Calculated properties

Q: What does HSE06 hybrid DFT give for RbNa2P (space group R3m)?
A: The formation energy per atom is -0.29 eV atom⁻¹.

Q: What does r2SCAN-L give for MgZrPd2 (space group I4mm) (remark: doubtful: it includes the strain energy of another functional's geometry)?
A: The formation energy per atom is -0.62 eV atom⁻¹.

Task: estimate the GGA-PBEsol result for tetragonal Cu2PdSi (space group #119).
Answer: formation energy per atom -0.27 eV atom⁻¹

Q: What does HSE06+D3(BJ) give for orthorhombic ordered ZrI2.5Cl0.5 (space group #38) (remark: doubtful: this method may have relaxed the cell to another structure than the given one)?
A: The formation energy per atom is -1.52 eV atom⁻¹.

Q: What does WC give for monoclinic PdPtGeSi (space group #6) (remark: doubtful: it includes the strain energy of another functional's geometry)?
A: The formation energy per atom is -0.58 eV atom⁻¹.

Task: estimate the MACE-MPA-0 (machine-learned potential) result for CaAu5Ga2 (space group Immm).
Answer: formation energy per atom -0.38 eV atom⁻¹

Task: estimate the MACE-MPA-0 (machine-learned potential) result for TiTaO4 (space group Cmc21).
Answer: formation energy per atom -2.90 eV atom⁻¹

Q: What does SevenNet-0 (machine-learned potential) give for KRbLiHgF6 (space group P42/mmc)?
A: The formation energy per atom is -2.18 eV atom⁻¹.

Q: What does GGA-PBEsol give for spinel SnInCuS4 (space group #74)?
A: The formation energy per atom is -0.51 eV atom⁻¹.

Task: estimate the PET-OMAD-S (machine-learned potential) result for monoclinic ZnHgMg2Te4 (space group #8).
Answer: formation energy per atom -0.53 eV atom⁻¹

Task: estimate the SevenNet-l3i5 (machine-learned potential) result for trigonal Bi2CN2O2 (space group #164).
Answer: formation energy per atom -0.51 eV atom⁻¹

Task: estimate the MS2 result for tetragonal FeZrBC (space group #129) (remark: not the ground state; doubtful: it includes the strain energy of another functional's geometry).
Answer: formation energy per atom -0.56 eV atom⁻¹

Task: estimate the HSE06 hybrid DFT result for CoNi2Ga (space group P4/mmm) (remark: doubtful: it includes the strain energy of another functional's geometry).
Answer: formation energy per atom -0.27 eV atom⁻¹

Q: What does DFT-LDA give for monoclinic PbGe2Br6 (space group #12)?
A: The formation energy per atom is -0.94 eV atom⁻¹.

Task: estimate the DFT-LDA result for cubic RhHf3 (space group #223).
Answer: formation energy per atom -0.34 eV atom⁻¹

Task: estimate the RPA@r2SCAN result for orthorhombic Cu4AuRh (space group #47) (remark: doubtful: it includes the strain energy of another functional's geometry).
Answer: formation energy per atom 0.02 eV atom⁻¹